{"compound": "amorphous In-Ga-Zn oxide (In:Ga:Zn = 2:1:3)", "system": "O atom (bonded to 1 In and 2 Zn at 1.93 to 2.05 Å), defect-free, quenched sample 4", "method": "r2SCAN with semicore states", "remark": "such values missed their lab check; a learned potential made the glass", "¹⁷O quadrupolar coupling constant C_Q [MHz]": 5.03}
{"compound": "a-InGaZnO4 cooled at a rate of 270 × 10¹² K/s", "system": "O atom (bonded to 2 In, 1 Ga and 1 Zn; to 2 In and 1 Ga without the defect; 3.02 Å from the defect) at an O vacancy with one H 3.6 Å away (charge -1; as H on metal; the missing O was bonded to 2 In and 1 Ga; the metals nearest to the vacant site are Zn at 1.5 Å, In at 1.9 Å, Zn at 2.1 Å, Zn at 2.6 Å and Ga at 3.0 Å)", "method": "LAK on r2SCAN geometries", "remark": "such values missed their lab check; a learned potential made the glass; metals trap two of the electrons, and in HSE06 such forms are almost never as stable as charge +1; includes a lasting rearrangement of the glass", "¹⁷O quadrupolar coupling constant C_Q [MHz]": -1.59}
{"compound": "non-crystalline In2O3", "system": "O atom (bonded to 3 In; 2.65 Å from the defect) at an O vacancy with one H 3.8 Å away (charge -1; as H on metal; the missing O was bonded to 3 In; the metals nearest to the vacant site are In at 1.8 Å, In at 1.9 Å, In at 2.2 Å, In at 3.5 Å and In at 3.5 Å)", "method": "LAK on r2SCAN geometries", "remark": "such values missed their lab check; a learned potential made the glass; it may ionize in a larger cell; metals trap two of the electrons, and in HSE06 such forms are almost never as stable as charge +1", "¹⁷O quadrupolar coupling constant C_Q [MHz]": 3.57}
{"compound": "amorphous indium gallium zinc oxide with an atomic ratio of In:Ga:Zn = 1:3:6", "system": "O atom (bonded to 1 Ga and 2 Zn at 1.85 to 1.91 Å), defect-free, quenched sample 6", "method": "r2SCAN with semicore states", "remark": "such values missed their lab check; a learned potential made the glass", "¹⁷O quadrupolar coupling constant C_Q [MHz]": -3.19}